First-principles data

1. TaSe4(1 1 0) slab (space group P4/mcc), t_film = 8.3 Å: GAM (remark: doubtful) density of states within about 0.2 eV of the Fermi level 0.351 states/eV per atom
2. Mo6TaTi2(0 1 0) slab (space group C2/m), t_film = 13.2 Å: r2SCAN density of states within about 0.2 eV of the Fermi level 0.888 states/eV per atom
3. YRhZn (space group P-62m), (10-10) surface, 18.3 Å film: PBEsol density of states within about 0.2 eV of the Fermi level 0.494 states/eV per atom
4. AlAu2Hf(10-10) slab (space group P6_3/mmc), t_film = 7.6 Å: r2SCAN+SOC (remark: doubtful) density of states within about 0.2 eV of the Fermi level 0.520 states/eV per atom
5. UPb2 (space group Cmmm), (100) surface, 9.0 Å film: HLE17 (remark: doubtful) density of states within about 0.2 eV of the Fermi level 0.889 states/eV per atom, spin polarisation near the Fermi level 8.26 %, largest spin moment on one atom 2.819 μB
6. PdS (space group P63/mmc), (11-20) surface, 9.0 Å film: BLYP density of states within about 0.2 eV of the Fermi level 0.564 states/eV per atom
7. Zn3Fe4 (space group I4/mmm): r2SCAN density of states within about 0.2 eV of the Fermi level 0.589 states/eV per atom, spin polarisation near the Fermi level -50.22 %, largest spin moment on one atom 2.793 μB
8. Sn2Rh2Sr(1 0 0) slab (space group P4/nmm), t_film = 9.0 Å: PBEsol density of states within about 0.2 eV of the Fermi level 0.613 states/eV per atom